Formula & Space group & Case & Theory & Remark & Result \\
\hline
corundum (Al$_{2}$O$_{3}$) & - & H–Hf complex ($\mathrm{H_{i}}$–$\mathrm{Hf_{Al}}$), charge -1, C1 but nearly C3 symmetry, local vibrational mode: the highest of 3, mainly a stretch of Hf-H & r2SCAN & - & mode kinetic energy fraction on the defect H 0.99; angle between the c axis and the displacement of the defect H atom 2 ° \\
monoclinic Ga$_{2}$O$_{3}$ & - & H–S complex ($\mathrm{H_{i}}$–$\mathrm{S_{O}}$), charge +1, at a 3-fold site of O, C1 symmetry, local vibrational mode: the 2nd highest of 2, a bend or wag of H across its bond to O & r2SCAN & the structure may be metastable in r2SCAN & mode kinetic energy fraction on the defect H 0.93; normalized kinetic energy distribution (KED) weight in the mode for a neighboring O atom 0.98 Å away from the defect's H 0.05 \\
wurtzite AlN & P6$_{3}$mc & H–Sc complex ($\mathrm{H_{i}}$–$\mathrm{Sc_{Al}}$), charge +1, Cs symmetry, local vibrational mode: the highest of 3, mainly a stretch of N-H & r2SCAN & - & mode kinetic energy fraction on the defect H 0.94; normalized kinetic energy distribution (KED) weight in the mode for a neighboring N atom 1.03 Å away from the defect's H 0.06; angle between the c axis and the displacement of the defect H atom 72 ° \\
4H-CSi & - & C–C complex ($\mathrm{C_{i}}$–$\mathrm{C_{Si}}$), 4H polytype, charge +2, Cs symmetry, local vibrational mode: the 3rd highest of 5 & r2SCAN & - & fractional contribution of one of the defect's two carbon atoms to the kinetic energy of the mode 0.56; mode KE fraction on C at 1.47 Å from the defect C (maximum over 2 such atoms) 0.21; fraction of the mode's kinetic energy on a C atom 1.47 Å from the defect C (smaller fraction of 2 such atoms) 0.19; vibration angle from the c-axis for one of the two defect C atoms 35 ° \\
baddeleyite-type HfO$_{2}$ & - & H–Ba complex ($\mathrm{H_{i}}$–$\mathrm{Ba_{Hf}}$), charge -1, C1 symmetry, local vibrational mode: the 2nd highest of 2, a bend or wag of H across its bond to O & r2SCAN & - & mode kinetic energy fraction on the defect H 0.89; normalized kinetic energy distribution (KED) weight in the mode for a neighboring O atom 0.97 Å away from the defect's H 0.06 \\
bixbyite In2O3 & Ia-3 & C on O's site next to W on In's site, charge +1, C1 symmetry, local vibrational mode: the 2nd highest of 2, mostly of atoms other than the defect's C & r2SCAN & may lie within the host's longitudinal optical band & normalized kinetic energy distribution (KED) weight in the mode for a neighboring O atom 2.71 Å away from the defect's C 0.34; fractional contribution of a nearby oxygen atom to the kinetic energy of the mode (greater of 2 such contributions) 0.20; mode kinetic energy fraction on the smaller contributor of 2 nearby O atoms 0.12 \\
wurtzite GaN & P63mc & B on Ga's site, charge 0, C3v symmetry, local vibrational mode: the 4th highest of 4, in a phonon gap & r2SCAN & - & mode kinetic energy fraction on the defect B 0.22; normalized kinetic energy distribution (KED) weight in the mode for a neighboring N atom 1.68 Å away from the defect's B 0.17; normalized kinetic energy distribution (KED) weight in the mode for a neighboring N atom 1.67 Å away from the defect's B 0.16; proportion of the vibrational mode's kinetic energy carried by an N neighbour 1.66 Å away from the B of the defect (greater share of 2 such neighbours) 0.13; fraction of the mode's kinetic energy on an N atom 1.66 Å from the defect's B (smaller fraction of 2 such atoms) 0.12; angle between the c axis and the displacement of the defect B atom 27 ° \\
α-quartz O$_{2}$Si & P3$_{2}$21 & Ge–C complex ($\mathrm{Ge_{Si}}$–$\mathrm{C_{Si}}$), charge +1, C1 symmetry, local vibrational mode: the highest of 2 & r2SCAN & - & mode kinetic energy fraction on the defect C 0.67; proportion of the vibrational mode's kinetic energy carried by an O neighbour 1.28 Å away from the C of the defect (greater share of 2 such neighbours) 0.21; fraction of the mode's kinetic energy on an O atom 1.28 Å from the defect's C (smaller fraction of 2 such atoms) 0.06; angle between the c axis and the displacement of the defect C atom 52 ° \\
diamond cubic Si & Fd-3m & interstitial C next to interstitial H, charge +1, Cs symmetry, local vibrational mode: the 7th highest of 7, mostly of atoms other than the defect's H and C & r2SCAN & - & modal KE fraction (nearby Si, 3rd highest value of 4) 0.06; mode kinetic energy fraction on the 4th-largest contributor of 4 nearby Si atoms 0.04 \\
periclase (MgO) & - & B–B complex ($\mathrm{B_{Mg}}$–$\mathrm{B_{Mg}}$), charge 0, C2 symmetry, local vibrational mode: the 3rd highest of 6, shared by the defect's B and B & r2SCAN & the structure may be metastable in r2SCAN & fractional contribution of one of the defect's two boron atoms to the kinetic energy of the mode 0.28; E$_{kin}$(atom)/E$_{kin}$(mode) for the other of the two B atoms in the defect 0.27; proportion of the vibrational mode's kinetic energy carried by an O neighbour 1.49 Å away from the B of the defect (greater share of 2 such neighbours) 0.13; fraction of the mode's kinetic energy on an O atom 1.49 Å from the defect's B (smaller fraction of 2 such atoms) 0.13; tilt of the oscillation direction away from ⟨111⟩ for one of the two B atoms of the defect complex 11 ° \\
ZB AsGa & - & H–Si complex ($\mathrm{H_{i}}$–$\mathrm{Si_{Ga}}$), charge 0, C3v symmetry, local vibrational mode: the 3rd highest of 3, 2-fold degenerate & r2SCAN & - & mode kinetic energy fraction on the defect Si 0.81; fraction of the mode's kinetic energy on an As atom 2.39 Å from the defect's Si (largest fraction among 3 such atoms) 0.06; mode kinetic energy fraction on As at 2.39 Å from the defect Si atom (2nd highest value among 3 such neighbors) 0.06; kinetic energy distribution (KED) fraction for the 3rd most contributing of 3 As atoms located 2.39 Å from the defect Si 0.06 \\
β-N$_{4}$Si$_{3}$ & P6$_{3}$/m & Ti–B complex ($\mathrm{Ti_{Si}}$–$\mathrm{B_{Si}}$), charge -1, Cs symmetry, local vibrational mode: the highest of 3, mostly of atoms other than the defect's B, in a phonon gap & r2SCAN & - & normalized kinetic energy distribution (KED) weight in the mode for a neighboring N atom 1.67 Å away from the defect's B 0.31; normalized kinetic energy distribution (KED) weight in the mode for a neighboring N atom 1.56 Å away from the defect's B 0.13; fractional contribution of a nearby silicon atom to the kinetic energy of the mode (greater of 2 such contributions) 0.09; mode kinetic energy fraction on the smaller contributor of 2 nearby Si atoms 0.08; mode kinetic energy fraction on the defect B 0.06; normalized kinetic energy distribution (KED) weight in the mode for a neighboring N atom 1.60 Å away from the defect's B 0.04 \\
2H-MoS$_{2}$ & P6$_{3}$/mmc & H–C complex ($\mathrm{H_{i}}$–$\mathrm{C_{S}}$), 2H polytype, at the measured lattice, charge -1, C3v symmetry, local vibrational mode: the 2nd highest of 5, a bend or wag of H across its bond to C, 2-fold degenerate & r2SCAN & - & mode kinetic energy fraction on the defect H 0.88; mode kinetic energy fraction on the defect C 0.11 \\
zinc-blende InP & - & vacancy–N complex ($\mathrm{V_{P}}$–$\mathrm{N_{P}}$), charge +3, Cs symmetry, local vibrational mode: the 3rd highest of 3 & r2SCAN & - & mode kinetic energy fraction on the defect N 0.91; angle between ⟨111⟩ and the displacement of the defect N atom 4 ° \\
monoclinic ZrO2 & P21/c & Ca on Zr's site next to interstitial H, charge -1, C1 symmetry, local vibrational mode: the highest of 2, mainly a stretch of O-H & r2SCAN & - & mode kinetic energy fraction on the defect H 0.94; normalized kinetic energy distribution (KED) weight in the mode for a neighboring O atom 0.99 Å away from the defect's H 0.06 \\
cubic O$_{3}$Y$_{2}$ & Ia$\bar{3}$ & H interstitial ($\mathrm{H_{i}}$), charge +1, C1 symmetry, local vibrational mode: the 2nd highest of 3, a bend or wag of H across its bond to O & r2SCAN & - & mode kinetic energy fraction on the defect H 0.95; normalized kinetic energy distribution (KED) weight in the mode for a neighboring O atom 0.99 Å away from the defect's H 0.02; angle between ⟨100⟩ and the displacement of the defect H atom 24 ° \\